{"compound": "O_i in a stack of amorphous HfO2 between W(110) electrodes at 6.2 excess O per square nanometre", "system": "1.4 Å from the terminating plane of the electrode at interface 2, density per area 8.8×10¹³ cm⁻²", "method": "GGA-PBEsol", "remark": "one site in one model", "electrons donated by the defect to the electrode (Bader)": -0.94, "atoms-in-molecules (AIM) net charge on the oxygen atom [e]": -1.22}
{"compound": "La_Hf in a stack of (010)-oriented m-HfO2 between (001)-oriented TiN electrodes", "system": "site 2.8 Å from the electrode's outer plane (interface 1), 7 O neighbours, 9.4×10¹³ /cm²", "method": "GGA-PBEsol", "remark": "one site in one model", "electrons donated by the defect to the electrode (Bader)": -0.36, "atoms-in-molecules (AIM) net charge on the lanthanum atom [e]": 2.06}
{"compound": "H_O in a stack of (010)-oriented m-ZrO2 between (001)-oriented TiN electrodes", "system": "1.8 Å from the outermost electrode layer at interface 1, site with 1 Ti + 2 Zr nearest neighbours, areal density 9.2×10¹³ cm⁻²", "method": "LAK", "remark": "one site in one model", "electrons donated by the defect to the electrode (Bader)": 0.27, "atoms-in-molecules (AIM) net charge on the hydrogen atom [e]": -0.69}
{"compound": "F on O's site in a stack of amorphous SiO2 between Ru(0001) electrodes with 1.1 more O per nm²", "system": "2.4 Å from the outermost electrode layer at interface 1, site with 1 Ru + 1 Si nearest neighbours, areal density 10.5×10¹³ cm⁻²", "method": "LAK", "remark": "one site in one model", "electrons donated by the defect to the electrode (Bader)": 0.48, "atoms-in-molecules (AIM) net charge on the fluorine atom [e]": -0.89}
{"compound": "Cl-substituted O site in an a-Al2O3 stack with TaN(001) electrodes on both sides and 4.8 more O per square nanometre", "system": "2.0 Å from the outermost electrode layer at interface 1, site with 2 Al + 1 Ta nearest neighbours, areal density 8.0×10¹³ cm⁻²", "method": "r2SCAN meta-GGA", "remark": "one site in one model", "electrons donated by the defect to the electrode (Bader)": 0.45, "shortest bond length of the Cl atom, to Al [angstrom]": 2.21, "atoms-in-molecules (AIM) net charge on the chlorine atom [e]": -0.81}
{"compound": "N on O's site in a stack of amorphous Al2O3 between W(110) electrodes with 6.2 more O per nm²", "system": "1.2 Å from the electrode's outer plane at interface 1, at a site bonded to 1 Al + 3 W, 8.8×10¹³ per cm²", "method": "GGA-PBEsol", "remark": "one site in one model", "electrons donated by the defect to the electrode (Bader)": -0.26, "atoms-in-molecules (AIM) net charge on the nitrogen atom [e]": -1.67}
{"compound": "O vacancy in a stack of amorphous HfO2 and amorphous SiO2 between TiN(001) electrodes with 1.7 more O per nm²", "system": "interface 2 (with the amorphous SiO2), 2.0 Å from the electrode's outermost plane, site with 1 Si + 1 Ti neighbours, 8.6×10¹³ per cm²", "method": "r2SCAN meta-GGA", "remark": "one site in one model", "electrons donated by the defect to the electrode (Bader)": 0.22, "shortest Si-Ti distance across the vacancy [angstrom]": 2.87}
{"compound": "one N atom replacing O in the W(001)/o-Hf0.5Zr0.5O2/W(001) structure", "system": "1.9 Å from the outermost electrode layer at interface 1, site with 2 Hf + 1 W nearest neighbours, areal density 7.5×10¹³ cm⁻²", "method": "HSE06 hybrid DFT", "remark": "one site in one model", "electrons donated by the defect to the electrode (Bader)": -0.22, "atoms-in-molecules (AIM) net charge on the nitrogen atom [e]": -1.65}
{"compound": "F on O's site in a stack of amorphous SiO2 between W(110) electrodes with 1.8 more O per nm²", "system": "3.0 Å from the electrode's outer plane at interface 1, at a site bonded to 1 Si + 2 W, 8.8×10¹³ per cm²", "method": "LAK", "remark": "one site in one model; the defect moves or rebonds away from this site", "electrons donated by the defect to the electrode (Bader)": 0.56, "atoms-in-molecules (AIM) net charge on the fluorine atom [e]": -0.90}
{"compound": "C on O's site in a stack of amorphous Al2O3 between TiN(001) electrodes", "system": "2.1 Å from the electrode's outer plane at interface 1, at a site bonded to 3 Al + 1 Ti, 8.6×10¹³ per cm²", "method": "r2SCAN meta-GGA", "remark": "one site in one model", "electrons donated by the defect to the electrode (Bader)": -0.82, "shortest bond length of the C atom, to Al [angstrom]": 1.86, "atoms-in-molecules (AIM) net charge on the carbon atom [e]": -2.49}
{"compound": "Cl at the position of one O atom in amorphous Al2O3 between Ru(0001) electrodes", "system": "2.0 Å from the outermost electrode layer at interface 1, site with 2 Al + 1 Ru nearest neighbours, areal density 10.5×10¹³ cm⁻²", "method": "r2SCAN meta-GGA", "remark": "one site in one model; the defect moves or rebonds away from this site", "electrons donated by the defect to the electrode (Bader)": 0.69, "shortest bond length of the Cl atom, to Ru [angstrom]": 2.47, "atoms-in-molecules (AIM) net charge on the chlorine atom [e]": -0.54}
{"compound": "Al on Hf's site in a stack of orthorhombic Hf0.5Zr0.5O2 between TiN(111) electrodes", "system": "7.7 Å from the electrode's outer plane at interface 2, in the orthorhombic Hf0.5Zr0.5O2, at a site bonded to 7 O, 6.3×10¹³ per cm²", "method": "HSE06 hybrid DFT", "remark": "one site in one model; run without spin", "electrons donated by the defect to the electrode (Bader)": -0.11, "shortest bond length of the Al atom, to O [angstrom]": 1.86, "atoms-in-molecules (AIM) net charge on the aluminum atom [e]": 2.58}
{"compound": "V_O in an a-Al2O3 stack with Mo(110) electrodes on both sides and 6.2 excess O/nm²", "system": "within the amorphous Al2O3 layer, d = 5.9 Å from the electrode's outermost plane, interface 2, 3 Al neighbours, 8.9×10¹³ cm^-2", "method": "r2SCAN meta-GGA", "remark": "one site in one model; unstable Bader basins", "electrons donated by the defect to the electrode (Bader)": 0.00}
{"compound": "Cl replacing O in the Ti3AlC(001)/m-HfO2(001)/Ti3AlC(001) MIM stack", "system": "2.2 Å from the outermost electrode layer at interface 1, site with 2 Hf + 1 Ti nearest neighbours, areal density 7.5×10¹³ cm⁻²", "method": "r2SCAN meta-GGA", "remark": "one site in one model; the defect moves or rebonds away from this site", "electrons donated by the defect to the electrode (Bader)": 0.05, "shortest bond length of the Cl atom, to Ti [angstrom]": 2.43, "atoms-in-molecules (AIM) net charge on the chlorine atom [e]": -0.95}
{"compound": "an O vacancy in a stack of monoclinic HfO2(010) between Mo(110) electrodes", "system": "2.2 Å from the electrode's outer plane at interface 2, at a site bonded to 2 Hf + 1 Mo, 9.4×10¹³ per cm²", "method": "r2SCAN meta-GGA", "remark": "one site in one model", "electrons donated by the defect to the electrode (Bader)": 0.73, "shortest Hf-Mo distance across the vacancy [angstrom]": 2.85}
{"compound": "single missing O atom in a stack of amorphous HfO2 between two Pt(111) electrodes", "system": "2.1 Å from the outermost electrode layer at interface 2, site with 2 Hf + 1 Pt nearest neighbours, areal density 9.9×10¹³ cm⁻²", "method": "LAK", "remark": "one site in one model; run without spin", "electrons donated by the defect to the electrode (Bader)": 0.97}
{"compound": "interstitial H in a stack of amorphous HfO2 between TaN(001) electrodes", "system": "2.1 Å from the electrode's outer plane at interface 1, 8.0×10¹³ per cm²", "method": "GGA-PBEsol", "remark": "one site in one model", "electrons donated by the defect to the electrode (Bader)": -0.13, "atoms-in-molecules (AIM) net charge on the hydrogen atom [e]": -0.53}
{"compound": "V_O defect in a stack of a-SiO2 sandwiched between TiN(001) electrodes, with added O at an areal density of 1.7 nm⁻²", "system": "1.9 Å from the outermost electrode layer at interface 2, site with 1 Si + 1 Ti nearest neighbours, areal density 8.6×10¹³ cm⁻²", "method": "HSE06 hybrid DFT", "remark": "one site in one model", "electrons donated by the defect to the electrode (Bader)": 0.16}